Task: estimate the HSE06 on r2SCAN geometries result for an O atom (bonded to 4 In; 3.31 Å from the defect) at an O vacancy (charge +2; the missing O was bonded to 3 In and 1 Ga; nearest metals Ga at 2.0 Å, In at 2.3 Å, In at 2.4 Å, In at 2.9 Å and In at 3.5 Å) in amorphous mixed oxide of indium, gallium and zinc in the atomic proportions 10:1:1 (remark: such values missed their lab check; a learned potential made the glass; includes a lasting rearrangement of the glass).
Answer: C_Q (e²qQ/h) of ¹⁷O -2.79 MHz

Q: What does HSE06 on r2SCAN geometries give for an O atom (bonded to 1 Ga and 3 Zn; 2.84 Å from the defect) at an O vacancy holding one H (charge +1; as H on metal; the missing O was bonded to 2 Ga and 2 Zn; nearest metals Zn at 1.9 Å, Ga at 1.9 Å, Zn at 2.4 Å, Ga at 2.4 Å and Zn at 3.4 Å) in a-Ga-Zn-O (cation ratio Ga:Zn = 2:1) (remark: such values missed their lab check; a learned potential made the glass)?
A: The C_Q (e²qQ/h) of ¹⁷O is 1.82 MHz.

Q: What does HSE06 on r2SCAN geometries give for an O atom (bonded to 2 In and 1 Zn; 2.79 Å from the defect) at an O vacancy (charge 0; the missing O was bonded to 2 In and 1 Zn; nearest metals In at 1.6 Å, Zn at 1.6 Å, In at 2.1 Å, Zn at 2.9 Å and Zn at 3.2 Å) in a-In-Zn-O (cation ratio In:Zn = 1:2) (remark: such values missed their lab check; a learned potential made the glass)?
A: The C_Q (e²qQ/h) of ¹⁷O is 4.53 MHz.

Q: What does LAK on r2SCAN geometries give for an O atom (bonded to 1 In, 1 Ga and 1 Zn; 2.77 Å from the defect) at an O vacancy holding one H (charge -1; as H on metal; the missing O was bonded to 2 Ga and 1 Zn; nearest metals Zn at 1.6 Å, Ga at 1.7 Å, Ga at 1.9 Å, Ga at 3.2 Å and Ga at 3.2 Å) in amorphous In-Ga-Zn oxide (In:Ga:Zn = 1:4:1) (remark: such values missed their lab check; a learned potential made the glass; metals trap two of the electrons, and in HSE06 such forms are almost never as stable as charge +1)?
A: The C_Q (e²qQ/h) of ¹⁷O is 5.43 MHz.

Task: estimate the HSE06 on r2SCAN geometries result for an O atom (bonded to 3 Ga at 1.84 to 1.89 Å) (the higher in coupling of 2 such) in a-In-Ga-O (cation ratio In:Ga = 1:5) (quenched structure 8, no defects) (remark: such values missed their lab check; a learned potential made the glass).
Answer: C_Q (e²qQ/h) of ¹⁷O 5.04 MHz

Task: estimate the HSE06 on r2SCAN geometries result for an O atom (bonded to 2 In, 1 Ga and 1 Zn at 1.95 to 2.49 Å) in amorphous In-Ga-Zn oxide (In:Ga:Zn = 2:1:3) (defect-free, quenched sample 3) (remark: such values missed their lab check; a learned potential made the glass; the sign means little, as η is near 1).
Answer: C_Q (e²qQ/h) of ¹⁷O 3.09 MHz

Task: estimate the LAK on r2SCAN geometries result for an O atom (bonded to 2 In and 1 Ga; 3.09 Å from the defect) at an O vacancy holding one H (charge +1; as H on metal; the missing O was bonded to 1 In, 1 Ga and 2 Zn; nearest metals In at 2.0 Å, Zn at 2.1 Å, Zn at 2.3 Å, Ga at 2.5 Å and In at 3.6 Å) in amorphous mixed oxide of indium, gallium and zinc in the atomic proportions 3:2:1 (remark: such values missed their lab check; a learned potential made the glass; includes a lasting rearrangement of the glass).
Answer: C_Q (e²qQ/h) of ¹⁷O 3.54 MHz

Q: What does HSE06 on r2SCAN geometries give for an O atom (bonded to 3 In at 2.07 to 2.09 Å) in a-In-Zn-O (cation ratio In:Zn = 2:1) (quenched structure 7, no defects) (remark: such values missed their lab check; a learned potential made the glass)?
A: The C_Q (e²qQ/h) of ¹⁷O is 4.64 MHz.

Q: What does HSE06 on r2SCAN geometries give for an O atom (bonded to 3 Ga; 2.92 Å from the defect) at an O vacancy with one H 2.1 Å away (charge -1; as H on metal; the missing O was bonded to 3 Ga; the metals nearest to the vacant site are Ga at 1.5 Å, Ga at 1.7 Å, Ga at 2.5 Å, Ga at 3.5 Å and Zn at 3.5 Å) in a-Ga-Zn-O (cation ratio Ga:Zn = 5:1) (remark: such values missed their lab check; a learned potential made the glass; metals trap two of the electrons)?
A: The C_Q (e²qQ/h) of ¹⁷O is 6.38 MHz.

Task: estimate the LAK on r2SCAN geometries result for an O atom (bonded to 3 In and 1 Zn; 3.93 Å from the defect) at interstitial H (charge -1; as H on metal; nearest metals In at 1.8 Å, In at 1.9 Å, Zn at 2.9 Å, Zn at 3.0 Å and Zn at 3.2 Å) in a-In-Zn-O (cation ratio In:Zn = 1:1) (remark: such values missed their lab check; a learned potential made the glass; usually not the lowest form at this charge).
Answer: C_Q (e²qQ/h) of ¹⁷O 1.21 MHz

Q: What does LAK on r2SCAN geometries give for an O atom (bonded to 2 In and 1 Ga; 2.55 Å from the defect) at an O vacancy (charge +2; the missing O was bonded to 2 In, 1 Ga and 1 Zn; nearest metals In at 2.3 Å, Zn at 2.3 Å, In at 2.9 Å, Ga at 2.9 Å and Ga at 3.4 Å) in amorphous mixed oxide of indium, gallium and zinc in the atomic proportions 2:3:1 (remark: such values missed their lab check; a learned potential made the glass)?
A: The C_Q (e²qQ/h) of ¹⁷O is -2.78 MHz.

Q: What does HSE06 on r2SCAN geometries give for an O atom (bonded to 3 In and 1 Ga at 1.90 to 2.29 Å) in amorphous mixed oxide of indium, gallium and zinc in the atomic proportions 5:1:6 (quenched structure 6, no defects) (remark: such values missed their lab check; a learned potential made the glass)?
A: The C_Q (e²qQ/h) of ¹⁷O is -2.19 MHz.

Task: estimate the r2SCAN result for an O atom (bonded to 3 In and 1 Zn; 2.89 Å from the defect) at an O vacancy (charge +2; the missing O was bonded to 2 In and 2 Zn; nearest metals Zn at 2.3 Å, Zn at 2.4 Å, In at 2.5 Å, In at 2.6 Å and Zn at 2.9 Å) in a-In-Zn-O (cation ratio In:Zn = 1:3) (remark: such values missed their lab check; a learned potential made the glass).
Answer: C_Q (e²qQ/h) of ¹⁷O 3.27 MHz and EFG asymmetry parameter η 0.18

Task: estimate the r2SCAN result for an O atom (bonded to 3 In and 1 Zn; 3.37 Å from the defect) at an O vacancy holding two H (charge +2; as one H on metal and a hydroxyl; the missing O was bonded to 3 In; nearest metals In at 2.0 Å, In at 2.1 Å, In at 2.3 Å, Zn at 3.4 Å and In at 3.6 Å) in amorphous In-Zn oxide (In:Zn = 5:1) (remark: such values missed their lab check; a learned potential made the glass).
Answer: C_Q (e²qQ/h) of ¹⁷O 2.04 MHz and EFG asymmetry parameter η 0.50

Task: estimate the LAK on r2SCAN geometries result for an O atom (bonded to 2 Ga and 1 Zn; to 2 Ga and 2 Zn without the defect; 3.69 Å from the defect) at an O vacancy (charge +2; the missing O was bonded to 2 Ga and 1 Zn; nearest metals Zn at 2.1 Å, Ga at 2.1 Å, Ga at 2.5 Å, Ga at 3.1 Å and Ga at 3.7 Å) in amorphous Ga-Zn oxide (Ga:Zn = 1:1) (remark: such values missed their lab check; a learned potential made the glass; includes a lasting rearrangement of the glass; the sign means little, as η is near 1).
Answer: C_Q (e²qQ/h) of ¹⁷O 4.80 MHz

Q: What does r2SCAN give for an O atom (bonded to 3 In and 1 Zn at 1.96 to 2.50 Å) in a-InGaZnO4 model prepared by cooling at 3 K/ps (quenched structure 6, no defects) (remark: such values missed their lab check; a learned potential made the glass)?
A: The C_Q (e²qQ/h) of ¹⁷O is -2.62 MHz and the EFG asymmetry parameter η is 0.73.

Q: What does r2SCAN give for an O atom (bonded to 1 Ga and 2 Zn; 2.13 Å from the defect) at an O vacancy (charge +2; the missing O was bonded to 2 Ga and 2 Zn; nearest metals Zn at 2.1 Å, Ga at 2.5 Å, Zn at 2.5 Å, Ga at 3.3 Å and Ga at 3.3 Å) in amorphous mixed oxide of indium, gallium and zinc in the atomic proportions 1:3:6 (remark: such values missed their lab check; a learned potential made the glass; includes a lasting rearrangement of the glass)?
A: The C_Q (e²qQ/h) of ¹⁷O is -3.90 MHz and the EFG asymmetry parameter η is 0.60.

Task: estimate the r2SCAN result for an O atom (bonded to 3 In and 1 Ga at 1.98 to 2.18 Å) in a-In-Ga-O (cation ratio In:Ga = 3:1) (quenched structure 8, no defects) (remark: such values missed their lab check; a learned potential made the glass).
Answer: C_Q (e²qQ/h) of ¹⁷O -1.12 MHz and EFG asymmetry parameter η 0.85

Task: estimate the HSE06 on r2SCAN geometries result for an O atom (bonded to 2 In and 2 Zn; 3.07 Å from the defect) at interstitial H (charge -1; as H on metal; nearest metals Zn at 1.7 Å, Zn at 1.8 Å, Zn at 2.8 Å, Zn at 3.0 Å and In at 3.0 Å) in amorphous mixed oxide of indium, gallium and zinc in the atomic proportions 1:1:2 (remark: such values missed their lab check; a learned potential made the glass; usually not the lowest form at this charge).
Answer: C_Q (e²qQ/h) of ¹⁷O 2.86 MHz

Q: What does r2SCAN give for an O atom (bonded to 4 Ga; to 3 Ga without the defect; 2.36 Å from the defect) at interstitial H (charge -1; as H on metal; nearest metals Ga at 1.7 Å, Ga at 1.8 Å, Ga at 2.6 Å, Ga at 2.9 Å and Ga at 3.2 Å) in amorphous Ga2O3 (remark: such values missed their lab check; a learned potential made the glass; usually not the lowest form at this charge)?
A: The C_Q (e²qQ/h) of ¹⁷O is 5.22 MHz and the EFG asymmetry parameter η is 0.52.

Task: estimate the HSE06 on r2SCAN geometries result for an O atom (bonded to 2 In and 1 Ga; 2.10 Å from the defect) at interstitial H (charge -1; as a hydroxyl; nearest metals Zn at 2.4 Å, In at 2.7 Å, In at 3.1 Å, Ga at 3.1 Å and Ga at 3.2 Å) in amorphous In-Ga-Zn oxide (In:Ga:Zn = 4:1:1) (remark: such values missed their lab check; a learned potential made the glass; it may ionize in a larger cell; metals trap two of the electrons, and in HSE06 such forms are almost never as stable as charge +1; includes a lasting rearrangement of the glass).
Answer: C_Q (e²qQ/h) of ¹⁷O 3.48 MHz

Q: What does LAK on r2SCAN geometries give for an O atom (bonded to 4 Zn; 3.66 Å from the defect) at an O vacancy holding one H (charge +1; as H on metal; the missing O was bonded to 1 Ga and 3 Zn; nearest metals Ga at 1.7 Å, Zn at 2.2 Å, Zn at 2.3 Å, Zn at 2.6 Å and Zn at 3.4 Å) in a-Ga-Zn-O (cation ratio Ga:Zn = 1:2) (remark: such values missed their lab check; a learned potential made the glass)?
A: The C_Q (e²qQ/h) of ¹⁷O is 3.77 MHz.

Q: What does LAK on r2SCAN geometries give for an O atom (bonded to 2 In and 1 Ga; 2.94 Å from the defect) at an O vacancy holding one H (charge -1; as H on metal; the missing O was bonded to 2 In and 1 Ga; nearest metals Ga at 1.6 Å, In at 2.4 Å, In at 2.5 Å, Ga at 3.2 Å and Ga at 3.4 Å) in a-In-Ga-O (cation ratio In:Ga = 1:2) (remark: such values missed their lab check; a learned potential made the glass; metals trap two of the electrons, and in HSE06 such forms are almost never as stable as charge +1; includes a lasting rearrangement of the glass)?
A: The C_Q (e²qQ/h) of ¹⁷O is 4.65 MHz.

Q: What does HSE06 on r2SCAN geometries give for an O atom (bonded to 1 In, 1 Ga and 1 Zn at 1.84 to 2.04 Å) in amorphous mixed oxide of indium, gallium and zinc in the atomic proportions 1:2:1 (quenched structure 8, no defects) (remark: such values missed their lab check; a learned potential made the glass)?
A: The C_Q (e²qQ/h) of ¹⁷O is 5.82 MHz.

Q: What does LAK on r2SCAN geometries give for an O atom (bonded to 1 In and 3 Zn; 3.11 Å from the defect) at interstitial H (charge -1; as H on metal; nearest metals Zn at 1.6 Å, Ga at 2.2 Å, Ga at 2.6 Å, Ga at 3.0 Å and Zn at 3.1 Å) in amorphous mixed oxide of indium, gallium and zinc in the atomic proportions 1:1:4 (remark: such values missed their lab check; a learned potential made the glass; usually not the lowest form at this charge; includes a lasting rearrangement of the glass)?
A: The C_Q (e²qQ/h) of ¹⁷O is -3.45 MHz.

Q: What does HSE06 on r2SCAN geometries give for an O atom (bonded to 2 In and 1 Ga; to 3 In and 1 Ga without the defect; 3.12 Å from the defect) at interstitial H (charge -1; as a hydroxyl; nearest metals Ga at 2.2 Å, Zn at 2.3 Å, In at 2.4 Å, In at 3.0 Å and In at 3.0 Å) in amorphous mixed oxide of indium, gallium and zinc in the atomic proportions 2:1:1 (remark: such values missed their lab check; a learned potential made the glass; it may ionize in a larger cell; metals trap two of the electrons, and in HSE06 such forms are almost never as stable as charge +1; the sign means little, as η is near 1)?
A: The C_Q (e²qQ/h) of ¹⁷O is -4.34 MHz.

Task: estimate the LAK on r2SCAN geometries result for an O atom (bonded to 1 In and 2 Ga; 2.82 Å from the defect) at an O vacancy with one H 2.1 Å away (charge -1; as H on metal; the missing O was bonded to 3 Ga; the metals nearest to the vacant site are Ga at 1.7 Å, In at 1.7 Å, Ga at 2.7 Å, Ga at 3.3 Å and Ga at 3.4 Å) in a-In-Ga-O (cation ratio In:Ga = 1:1) (remark: such values missed their lab check; a learned potential made the glass; metals trap two of the electrons, and in HSE06 such forms are almost never as stable as charge +1; includes a lasting rearrangement of the glass).
Answer: C_Q (e²qQ/h) of ¹⁷O 5.28 MHz

Q: What does LAK on r2SCAN geometries give for an O atom (bonded to 2 In and 1 Ga; 3.37 Å from the defect) at an O vacancy with one H 2.1 Å away (charge -1; as H on metal; the missing O was bonded to 3 In; the metals nearest to the vacant site are In at 1.8 Å, In at 2.1 Å, In at 2.5 Å, In at 3.7 Å and In at 3.7 Å) in amorphous mixed oxide of indium, gallium and zinc in the atomic proportions 3:1:2 (remark: such values missed their lab check; a learned potential made the glass; the structure isn't a minimum in HSE06; it may ionize in a larger cell; metals trap two of the electrons, and in HSE06 such forms are almost never as stable as charge +1)?
A: The C_Q (e²qQ/h) of ¹⁷O is 4.88 MHz.

Q: What does LAK on r2SCAN geometries give for an O atom (bonded to 1 In, 1 Ga and 2 Zn; 2.82 Å from the defect) at an O vacancy holding two H (charge 0; as two H on metals; the missing O was bonded to 2 In and 1 Ga; nearest metals In at 1.8 Å, Ga at 2.0 Å, In at 2.9 Å, Zn at 3.1 Å and In at 3.3 Å) in amorphous In-Ga-Zn oxide (In:Ga:Zn = 3:1:1) (remark: such values missed their lab check; a learned potential made the glass; includes a lasting rearrangement of the glass)?
A: The C_Q (e²qQ/h) of ¹⁷O is 2.69 MHz.

Q: What does LAK on r2SCAN geometries give for an O atom (bonded to 4 In; 3.20 Å from the defect) at interstitial H (charge -1; as a hydroxyl; nearest metals In at 2.5 Å, In at 2.6 Å, In at 2.8 Å, In at 2.8 Å and In at 3.0 Å) in amorphous In2O3 (remark: such values missed their lab check; a learned potential made the glass; it may ionize in a larger cell; metals trap two of the electrons, and in HSE06 such forms are almost never as stable as charge +1; includes a lasting rearrangement of the glass)?
A: The C_Q (e²qQ/h) of ¹⁷O is -2.16 MHz.

Q: What does HSE06 on r2SCAN geometries give for an O atom (bonded to 1 Ga and 3 Zn at 1.88 to 2.12 Å) in a-Ga-Zn-O (cation ratio Ga:Zn = 1:5) (quenched structure 5, no defects) (remark: such values missed their lab check; a learned potential made the glass)?
A: The C_Q (e²qQ/h) of ¹⁷O is 1.86 MHz.

Task: estimate the r2SCAN result for an O atom (bonded to 1 In and 3 Zn at 1.93 to 2.11 Å) in a-In-Zn-O (cation ratio In:Zn = 1:5) (quenched structure 6, no defects) (remark: such values missed their lab check; a learned potential made the glass).
Answer: C_Q (e²qQ/h) of ¹⁷O 2.28 MHz and EFG asymmetry parameter η 0.54